Computed values

At the DFT (r2SCAN) level, PdBe (100) [#198] shows a work function Φ of 4.80 eV.